(cyclopentadienyl)tris(dimethylamido)zirconium adsorbed on a full inhibitor layer of aniline (bound by aniline → C6H6N* + ½ H2; 4.5 per nm²) on clean TiN(100) (surface cell area 1.78 nm², p = 10 Pa) was studied in transition-state theory on r2SCAN+rVV10 (remark: not checked against measurements; its electronic state is in doubt; with estimated vibrations), where its log10 of the equilibrium fractional coverage by the intact molecule, ignoring reactions (250 °C) equals -10.2.
Within transition-state theory on ωB97M-V//r2SCAN+rVV10, HfI4 adsorbed on a full inhibitor layer of bis(dimethylamino)dimethylsilane (bound by SiMe2(NMe2)2 + H* → SiC4H12N* + C2H7N; 1.7 per nm²), less one molecule per cell, on amorphous HfO2 with 6.7×10¹⁴ OH/cm² (surface cell area 1.19 nm², p = 10 Pa) (remark: not checked against measurements; one patch of a glass that a learned potential made; with estimated vibrations) is found to have a log10 of the equilibrium fractional coverage by the intact molecule, ignoring reactions (250 °C) of -0.2.